Simulation summary

Q: What does r²SCAN+SOC give for Sr4Au6AlGa (Fmm2)?
A: The DOS near EF (about ±0.4 eV) is 0.504 states/eV per atom.

Q: What does DFT-PBEsol give for MnMoPtNi (Pmmm, orthorhombic) (remark: doubtful)?
A: The DOS near EF (about ±0.4 eV) is 0.884 states/eV per atom, the spin polarization near EF is -10.19 %, the max. atomic spin moment ms is 1.994 Bohr magnetons, the MCA energy (positive for easy-axis anisotropy) is 0.206 meV per atom, the magnetocrystalline anisotropy energy density (positive for an easy axis) is 2.560 MJ/m³ and the orbital magnetic moment μL of the most magnetic species is 0.035 Bohr magnetons.

Task: estimate the DFT-PBEsol result for a neutral Ga-on-La antisite defect (Ga_La) in ordered LaGa0.5Al3.5 (P-4m2, tetragonal) (30-atom supercell).
Answer: DOS near EF (about ±0.4 eV) 0.462 states/eV per atom

Task: estimate the GAM result for a Cd-for-Mg substitution (Cd_Mg) in Mg2TiSn (P4/mmm, tetragonal) (1 out of 16).
Answer: DOS near EF (about ±0.4 eV) 0.676 states/eV per atom